Simulation summary

Calculations on Ti3SiN2 [P6_3/mmc] with PET-MAD-S 1.6 (machine-learned potential) yield a bulk modulus B0 of 192 GPa.